the gas-phase reaction Mo(N(CH3)2)4 + Si(OH)(NH2)3 → Mo(OSi(NH2)3)(N(CH3)2)3 + HN(CH3)2, second reactant: a molecular model of a silanol on nitride; surface modeled: silicon nitride
functional: ωB97X-D3(BJ)
ΔS‡(298 K, 1 bar) relative to separated reactants on the singlet surface: -198.8 J/(mol K)
ZPE(TS) − ΣZPE(isolated reactants) for the singlet path: -0.8 kJ mol⁻¹

indium zinc oxide (amorphous, 2 In per 1 Zn), O atom (bonded to 3 In and 1 Zn; 3.61 Å from the defect) at an O vacancy with one H 2.5 Å away (charge -1; as H on metal; the missing O was bonded to 4 In; the metals nearest to the vacant site are In at 1.6 Å, In at 1.9 Å, In at 2.4 Å, In at 2.6 Å and Zn at 3.6 Å)
functional: LAK on r²SCAN geometries
remark: such values missed their lab check; a learned potential made the glass; it may ionize in a larger cell; metals trap two of the electrons, and in HSE06 such forms are almost never as stable as charge +1
NQCC C_Q for ¹⁷O: -2.76 MHz

H in bcc Ta at the Σ = 3 symmetric tilt boundary, GB plane (111), rotation axis [1-10], ground-state solute position, one solute per 0.76 nm² of boundary
functional: r²SCAN
nearest Ta neighbor distance of the H solute: 1.98 Å
Voronoi volume of the H solute: 11.1 Å³

fluorinated bixbyite Y2O3(111), with 3.1 F per nm², reaction YH2* + F* → Y vacancy + YH2F(g) at a top Y atom (originally bonded to 3 O and 3 F), 1.94 nm² cell
functional: HSE06-D3(BJ)//r²SCAN+rVV10
remark: not checked against measurements
energy change on desorption of the etch product: 8.62 eV

the reaction HCOOH* → CHOH* + O* on Ru(10-15) precovered with 2.4 Me-amd per nm², 1.69 nm² cell, Me-amd: N,N'-dimethylacetamidinate
functional: r²SCAN+rVV10//rev-vdW-DF2
remark: the same calculation in rev-vdW-DF2 missed its lab check on clean surfaces' barriers; any barrier to entering the layer is left out
Ea,app (from the gas-phase reactant): -0.39 eV

hydroxylated β-Ga2O3(010) surface (5.8 terminal OH nm⁻², 5.8 bridging OH nm⁻²), reaction O-H* + GaI3 → O-GaI2* + HI (first ligand exchange), A = 1.37 nm² per surface cell
functional: r²SCAN+rVV10
change in activation energy on including ZPE, with the adsorbed state as the initial state: -0.17 eV
zero-point energy correction to the transition-state energy relative to the separated reactants: -0.14 eV
ZPE(adsorbed state before reaction) − ZPE(separated reactants): 0.02 eV
ZPE(separated products) − ZPE(separated reactants): -0.14 eV

anatase TiO2(101) fluorinated to 5.2 terminal and 5.2 bridging F per nm², C atom (bonded to 3 H and O) of intact adsorbed MeOH, θ = 0.86 nm⁻²
functional: r²SCAN on r²SCAN+rVV10 geometries
initial-state Bader charge of C (no core hole): 0.42 e
net Bader charge of the core-ionized carbon atom, core-hole charge included: -0.59 e
adsorbate Bader electron gain in the core-hole state (overstates charge transfer): 0.15

surface reaction NH3* → NH2* + H* over Ir(111) at a Me-amd coverage of 2.5 per nm², 1.61 nm² cell, Me-amd: N,N'-dimethylacetamidinate
functional: optB88-vdW//rev-vdW-DF2
remark: the same calculation in rev-vdW-DF2 missed its lab check on clean surfaces' barriers; any barrier to entering the layer is left out
Ea,app (from the gas-phase reactant): 0.26 eV

formation of MoCl6 from MoCl4 and Cl2 by gas-phase oxidative addition
functional: ωB97X-D3(BJ)
Cl–Cl distance of the broken bond in the product: 3.20 Å
MBO of the cleaved Cl–Cl bond in the product: 0.00
distance between the newly bonded Mo and Cl atoms in the product: 2.26 Å
Mo–Cl Mayer bond order in the product (new bond): 1.18
Hirshfeld charge on Mo in the product: 0.73 e

Al3Ru2 (I4/mmm, #139), free-standing (110) slab, 1.09 nm thick,, conduction along [1-10] at 300 K, 5 atomic planes thick
functional: RPBE on rescaled r²SCAN geometries
remark: not checked against measurements
G_ball/W: 6.67 G₀/nm
ballistic conductance per unit cross-sectional area: 0.469 ×10¹⁵ S/m²
ballistic G/A as a fraction of the bulk value: 0.937
ratio of electrical conductivity to that of the bulk for a common constant relaxation time: 0.657

gaseous Ti(C2H5)(CH3)Cp2
functional: ωB97X-D3(BJ)
magnitude of the dipole moment: 1.53 D

the gas-phase protolysis TiH2F2 + H2 → TiH3F + HF
functional: collision-limit rate theory on PBE0-D3(BJ)//ωB97X-D3(BJ)
remark: the same calculation in ωB97M-V missed its lab check on rates; no saddle was found, and the real rate may be far lower
decadic logarithm of an upper limit on the reaction rate constant in cm³ per molecule per second at 100 °C in the high-pressure limit: -39.0
decadic logarithm of an upper limit on the reaction rate constant in cm³ per molecule per second at 200 °C in the high-pressure limit: -32.5
decadic logarithm of an upper limit on the reaction rate constant in cm³ per molecule per second at 300 °C in the high-pressure limit: -28.2
decadic logarithm of an upper limit on the reaction rate constant in cm³ per molecule per second at 400 °C in the high-pressure limit: -25.3